| formula | symmetry | case | functional | remark | result |
|---|---|---|---|---|---|
| Zn2Hg2S3Se | R3m | - | Stillinger-Weber (force field) | - | elastic tensor component C44 24.94 GPa; ν_VRH 0.340; v_L (polycrystal) 4.275 km s⁻¹; isotropic aggregate V_S 2.107 km s⁻¹; elastic Debye temperature θ_D 247.2 K |
| PbMgSSe | P4/mmm, tetragonal | - | SevenNet-l3i5 (machine-learned potential) | - | elastic tensor component C44 21.86 GPa; ν_VRH 0.281; v_L (polycrystal) 4.110 km s⁻¹; isotropic aggregate V_S 2.268 km s⁻¹; elastic Debye temperature θ_D 258.7 K |
| Na2SrPbS4 | I-42m, tetragonal | - | PET-MAD-S 1.6 (machine-learned potential) | - | elastic tensor component C44 8.18 GPa; ν_VRH 0.339; v_L (polycrystal) 3.473 km s⁻¹; isotropic aggregate V_S 1.716 km s⁻¹; elastic Debye temperature θ_D 193.3 K |
| MgCd2CoO4 | P3m1, trigonal | - | MACE-MPA-0 (machine-learned potential) | not the ground state | elastic tensor component C44 18.47 GPa |
| MgCdZn2O4 | P3m1, trigonal | P3m1 order with 30% unlike pairs | MACE-MPA-0 (machine-learned potential) | - | elastic tensor component C44 25.74 GPa; largest normal-mode wavenumber at the simulation cell's Brillouin-zone center 552.2 cm^-1; relative energy taking the P3m1 atomic ordering with 20% unlike-species pairs as zero -2.089 meV/atom |
| wurtzite MgS | P63mc, hexagonal | - | PET-OMAD-S (machine-learned potential) | - | elastic tensor component C44 16.11 GPa; ν_VRH 0.373; v_L (polycrystal) 6.058 km s⁻¹; isotropic aggregate V_S 2.724 km s⁻¹; elastic Debye temperature θ_D 323.8 K |
| GeSn3 | P-4m2, tetragonal | - | PET-MAD-S 1.6 (machine-learned potential) | - | elastic tensor component C44 26.93 GPa |
| Al4PAs2Sb | P3m1, trigonal | on the lattice of Ga4PAs2Sb | GFN1-xTB (tight binding) | - | elastic tensor component C44 19.94 GPa; ν_VRH 0.245; v_L (polycrystal) 4.509 km s⁻¹; isotropic aggregate V_S 2.621 km s⁻¹; elastic Debye temperature θ_D 296.9 K |